Computed values

Q: What does HSE12s give for NaCoNi2O6 (C2/m)?
A: The theoretical direct gap E_g,dir is 3.594 eV.

Q: What does N12-SX give for the (111) surface of Ba2OsH6 (Fm-3m) (18.4 Å film)?
A: The theoretical direct gap E_g,dir is 1.929 eV.